Crystal  Space group  System  Functional  Lowest optical phonon at the zone centre (negative if imaginary) [cm⁻¹]
TaHf₂Se₄Te₂  C2/m  -  r2SCAN+D3(BJ)  56.00
copper aluminium disulphide  Pm  at p = 0.5 GPa  rVV10  55.21
orthorhombic tungstia  Pbcn  at p = 9 GPa  r2SCAN  -101.7
Zn₂Nb  Immm  at the lattice parameters of NbPd₂  HSE03  109.7